Computed values

Within r2SCAN + spin-orbit coupling, Y3NTe3 (P21/c) is found to have a σ/τ in the direction of maximum conductivity at zero doping and T = 600 K of 2.7e-05 ×10¹⁸ per Ω m s, an undoped σ/τ along the second-best conducting axis at 600 K of 1.5e-05 ×10¹⁸ per Ω m s and a lowest principal conductivity over scattering time at 600 K without doping of 1.1e-05 ×10¹⁸ per Ω m s.

Within r2SCAN + spin-orbit coupling, orthorhombic SiP2 (Pbam) is found to have a σa/τ (undoped, 600 K) of 5.9e-06 ×10¹⁸ per Ω m s, a σbb/τ at zero doping and T = 600 K of 5.5e-06 ×10¹⁸ per Ω m s and a c-axis electrical conductivity per relaxation time σ/τ of the undoped material at 600 K of 3.3e-05 ×10¹⁸ per Ω m s.

LiMgPdSn-type TiFeCoAl was studied in HSE06 + spin-orbit coupling, where its ratio of electrical conductivity to relaxation time at 900 K without doping equals 0.0034 ×10¹⁸ per Ω m s.

As2Te2Se (R-3m) was studied in r2SCAN + spin-orbit coupling (remark: The undoped crystal's own electrons and holes change the coefficient by 10 μV/K or more up to 10¹⁸ per cm³ at 600 K and up to 10¹⁹ at 900 K, and the second set's often at heavier doping and lower temperature too. Those values, of which some even have their sign reversed, hang on the gap, and on giving electrons and holes the same relaxation time. r2SCAN usually makes a gap too narrow. HSE06 gives these bands a gap of 0.61 eV), where its σa/τ (undoped, 600 K) equals 0.14 ×10¹⁸ per Ω m s.

SrB2C2 (I4/mcm) was studied in HSE06 + spin-orbit coupling, where its ratio of electrical conductivity to relaxation time at 600 K without doping equals 0.0027 ×10¹⁸ per Ω m s and its ratio of electrical conductivity to relaxation time at 900 K without doping equals 0.078 ×10¹⁸ per Ω m s.

Within r2SCAN + spin-orbit coupling, AgCuGa2O4 (P-6m2) (remark: The undoped crystal's own electrons and holes change the coefficient by 10 μV/K or more up to 10¹⁹ per cm³ at 600 K and up to 10²⁰ at 900 K, and the second set's often at heavier doping and lower temperature too. Those values, of which some even have their sign reversed, hang on the gap, and on giving electrons and holes the same relaxation time. r2SCAN usually makes a gap too narrow. HSE06 gives these bands a gap of 1.64 eV) is found to have a ratio of electrical conductivity to relaxation time at 300 K without doping of 5.1e-05 ×10¹⁸ per Ω m s.

MgGa2Se2S2 (R-3m) was studied in r2SCAN + spin-orbit coupling, where its σa/τ (undoped, 900 K) equals 0.00015 ×10¹⁸ per Ω m s and its c-axis electrical conductivity per relaxation time σ/τ of the undoped material at 900 K equals 5.2e-05 ×10¹⁸ per Ω m s.

Mg2Al2Te2Se3 (P-3m1) was studied in r2SCAN + spin-orbit coupling, where its ratio of electrical conductivity to relaxation time at 900 K without doping equals 2.3e-05 ×10¹⁸ per Ω m s.

Zn2In2S5 (P63mc) was studied in HSE06 + spin-orbit coupling, where its c-axis electrical conductivity per relaxation time σ/τ of the undoped material at 600 K equals 0.00094 ×10¹⁸ per Ω m s.